Computed values

According to r2SCAN+rVV10, SiH2I2 adsorbed on a full inhibitor layer of aniline (bound by aniline → C6H6N* + ½ H2; 5.4 per nm²), less one molecule per cell, on bare Cu(111) (1.48 nm² cell) has a shortest Si–H distance between the molecule and an inhibitor (Si in the molecule, H in the inhibitor) of 3.00 Å, a precursor Si height above the top non-hydrogen atom of the undisturbed layer of 2.3 Å and a net Bader charge of the adsorbed molecule of 0.00 e.